Computed values

1. K3Sn2Br7 (I4/mmm, tetragonal): HSE06 theoretical E_g^dir 1.24 eV, theoretical E_gap with SO coupling 1.02 eV, theoretical SOC-corrected minimum direct gap 1.02 eV
2. C22H20N6NiS4 (P-1, triclinic): HSE06 theoretical E_g^dir 2.11 eV, theoretical E_gap with SO coupling 2.01 eV
3. C12H10N2O7S2Zn2 (P-1, triclinic): HSE06 theoretical E_g^dir 3.33 eV, theoretical E_gap with SO coupling 3.33 eV
4. BaInF5 (P2_1/c, monoclinic): HSE06 theoretical E_g^dir 7.23 eV, theoretical E_gap with SO coupling 7.23 eV
5. Sr2SbCl (I41/amd): HSE06 theoretical E_g^dir 1.40 eV, theoretical E_gap with SO coupling 1.35 eV, theoretical SOC-corrected minimum direct gap 1.36 eV
6. CuMg3Sn2S8 (Imm2, orthorhombic): HSE06 theoretical E_g^dir 0.11 eV
7. BaPtF (R-3m, rhombohedral): HSE06 theoretical E_g^dir 1.58 eV, theoretical E_gap with SO coupling 0.73 eV, theoretical SOC-corrected minimum direct gap 1.24 eV
8. BaGdAuS3 (Cmcm, orthorhombic): HSE06 theoretical E_g^dir 2.65 eV, theoretical E_gap with SO coupling 2.44 eV